We ran PBE on CoCrBi₂O₆ (space group P4mm) (remark: doubtful: it includes the strain energy of another functional's geometry) and found that its energy of formation is -1.2 eV per atom.